Computed values

formula, symmetry, method, quasiparticle gap opening in evGW₀ relative to one-shot G₀W₀ [eV]
Hf2ON2, No. 15, derived from evGW0 from r2SCAN and from G0W0 from r2SCAN, 0.12